First-principles data

Task: estimate the LDA against the same mixture relaxed again result for Lu2Ge3O9 (P213) (compare: mixture).
Answer: ΔE_LDA vs. competing-phase mixture 146 meV per atom